DFT results

| compound | space group | case | theory | remark | result | observed |
|---|---|---|---|---|---|---|
| AlNiTi6 | Pm-3 | (001) in-plane biaxial strain of -0.5% | DFT-PBEsol | - | volume 15.2 Å³/atom | - |
| PtSn2TiS8 | Cm | at a pressure of 2 GPa | hybrid DFT (HSE06) | - | theoretical smallest direct gap 0.942 eV | - |
| InRh2Np2 | P4/mbm | - | PET-OMat-S (machine-learned potential) | - | energy of formation -0.31 eV/atom | - |
| NbVO4 | P2_1/m | [001]–[100] shear strain: +4.5% | AM05 | - | theoretical band gap 0.00 eV | - |
| Sn2NiCu3Ag2 | Pm | - | DFT-PBEsol | - | density of states within about 0.2 eV of the Fermi level 0.367 states/eV per atom | - |
| C6N6O3 | P2_1/c | at a pressure of 4 GPa | HSE06+D3(BJ) | without LO-TO splitting | top optical phonon 2410 cm-1 | - |
| ScHf3P2 | P-4m2 | using the Hf3ScAs2 cell parameters | hybrid DFT (HSE06) | - | density of states within about 0.2 eV of the Fermi level 0.498 states/eV per atom | - |
| LaY3Zn3Ga | R3m | R3m order with 50% unlike pairs | BEEF-vdW | - | density of states within about 0.4 eV of the Fermi level 0.870 states/eV per atom | - |
| Zn2MgS3 | C222_1 | - | DFT-PBEsol | - | energy relative to the I-4m2 order -1.021 meV/atom | - |
| rhombohedral AlLaO3 | R-3c | - | WC | - | energy of formation -3.40 eV/atom | formation enthalpy -1801.6 kJ/mol, or -3.7345 eV/atom (perovskite, 298 K) |
| half-Heusler NiTiGe | - | - | SevenNet-l3i5 (machine-learned potential) | - | longitudinal speed of sound in a polycrystal 6.011 km/s; transverse speed of sound in a polycrystal 2.823 km/s; elastic Debye temperature 385.0 K | - |
| Ag5Si | C2/m | - | WC | doubtful: it includes the strain energy of another functional's geometry | energy of formation 0.07 eV/atom | - |